Simulation summary

Formula & Space group & Method & Onset of direct absorption at 1 per μm [eV] & Theoretical onset above band gap [eV] & Onset of direct absorption at 10 per μm [eV] & Direct absorption at 589 nm [per μm] & Efficiency of an ideal solar cell 0.5 μm thick by direct absorption [%] \\
\hline
monoclinic Cl2 Fe2 Mg1 Mo2 O8 & No. 12 & r2SCAN+U shifted to the HSE06 gap & 2.96 & 0.20 & 4.35 & 0.00 & 4.4 \\
orthorhombic Al1 F6 Sr1 Tl1 & No. 74 & r2SCAN shifted to the HSE06 gap & 6.61 & 0.15 & 6.71 & 0.00 & 0.0 \\